Calculated properties

crystal	system	theory	remark	result
bare Cu2O(111)	C atom (in CH3O3S; bonded to 3 H and S) of reacted MeSO3H (split into CH3O3S (on Cu) and H (on O)), coverage 0.81 per nm²	r2SCAN on r2SCAN+rVV10 geometries	another termination may be more stable; the surface is metastable, as it has a lower form; includes a rearrangement of the slab; other products may be lower; less sure, as electrons probably drifted into a level that the hole pulls down	Bader charge on core-ionised C, counting the hole's positive charge -1.17 e; number of electrons gained by the adsorbate on core-hole formation from Bader analysis, which overestimates the charge transfer 0.16
low-cristobalite SiO₂ (101) facet terminated by single silanols at 4.9/nm²	C atom (in C9H21O3Ti; bonded to 3 H and C; one of 6 alike) of the adsorbed product of the step O-SiMe3* + Ti(OiPr)4 → O-Ti(OiPr)3* + SiMe3(OiPr) (earlier: SiMe3(NMe2) binds at O-H and loses NMe2 as HNMe2), coverage 0.61 per nm²	r2SCAN on r2SCAN+rVV10 geometries	the product may have lower forms	initial-state Bader charge of C (no core hole) -0.01 e; Bader charge on core-ionised C, counting the hole's positive charge -1.12 e; number of electrons gained by the adsorbate on core-hole formation from Bader analysis, which overestimates the charge transfer 0.06; initial-state C 1s CLS range over like atoms (max − min) 0.35 eV